Simulation summary

NaLiV2O4 [Cm]; r2SCAN+U; largest atomic moment: 1.52 μB; magnetisation: 0.00 T; size of the spin polarisation at Fermi level: 0.0 %; lead of parallel spins over the best other order: -41 meV per magnetic atom
Rb₄BiSbCl₁₂ [R-3m, #166]; r2SCAN+rVV10; net moment: 0.00 μB/atom
Ba₃NiGe₅ [R32, #155]; DFT-r2SCAN; density: 5.77 g/cm³; energy above competing phases: 26 meV/atom; cohesive energy: 3.95 eV/atom; states at Fermi level: 0.19 per eV per atom
Y₂BiO₄Cl [P4/mmm, #123]; HSE06+D3; calculated band gap: 1.91 eV
Ruddlesden-Popper Sr₃Mn₂O₇; PBEsol+DMFT at 600 K; magnetic ions' share of the states at the poorer edge of the gap by DMFT, taken as 0 if there is no gap or a wide band sets it: 72 %; mean lasting moment of the Mn atoms by DMFT: 2.9 μB
Cs₄CrS₄ [R3c, #161]; DFT-PBE; largest atomic moment: 1.68 μB; magnetisation: 0.06 T; lead of parallel spins over the best other order: 0.0 meV per magnetic atom
EuRh₂ [Fd-3m, #227]; DFT-r2SCAN; shear modulus: 48 GPa; Young's modulus: 128 GPa
La2Cu2O5 [P2/c]; DFT-r2SCAN; density: 6.85 g/cm³; energy above competing phases: 67 meV/atom; cohesive energy: 5.65 eV/atom
CaBiO₂I [Amm2, #38]; DFT-HSE06; calculated band gap: 2.75 eV
TeSeO6 [R-3]; a learned potential, on a structure that the potential relaxed and DFT didn't; volume by a learned potential, on a structure that it relaxed and DFT didn't: 10.02 Å³ per atom; formation energy by a learned potential, on a structure that it relaxed and DFT didn't: -0.635 eV per atom; energy above rivals by a learned potential, on a structure that it relaxed and DFT didn't: 168 meV per atom
KLaNbMoO6 [C2/m]; DFT-HSE06; energy of formation: -2.66 eV/atom
Cs₂CaSi₄ [P2₁/m, #11]; DFT-r2SCAN; calculated band gap: 1.68 eV
LiMnSn₂O₆ [C2/m, #12]; r2SCAN+U; density: 5.19 g/cm³; energy above competing phases: 139 meV/atom
nickel oxyhydroxide (NiO(OH)) [P2₁/c, #14]; r2SCAN+U; net moment: 0.25 μB/atom
AlMo₃O₆ [R-3, #148]; r2SCAN+U; energy of formation: -2.27 eV/atom
TiNiZn2 [Fm-3m]; DFT-r2SCAN; net moment: 0.00 μB/atom